Calculated properties

[r²SCAN+rVV10] C₄H₁₆I₄N₂O₂Pb in P2₁/c, (001) slab, terminated by H over HI: outward shift δz of outer H atoms with respect to mid-slab = 0.13 angstrom
[HSE06] cesium oxalate (Cs₂C₂O₄) in P2₁/c, vacant carbon site (Va_C), site multiplicity 4, Wyckoff letter e, coordinates 0.33 0.61 0.67 (remark: further charges may be stable): E(+1/0) - E_VBM = 1.04 eV, donor ionization energy (+1/0) = 4.87 eV, acceptor ionization energy (0/−1) = 2.80 eV, E_CBM - E(0/−1) = 3.11 eV, E(−1/−2) - E_VBM = 4.53 eV, E_CBM - E(−1/−2) = 1.38 eV
[r2SCAN] BaZr₀.₄₇₆Ti₀.₅₂₄O₃ in Pm3̄m, randomly mixed alloy: mean Zr–O NN distance = 2.10 angstrom, mean Ti–O NN distance = 2.02 angstrom
[r2SCAN] La2Ti2O7 in Cmc21: shortest Ti–O bond length = 1.78 angstrom, shortest La–O bond length = 2.42 angstrom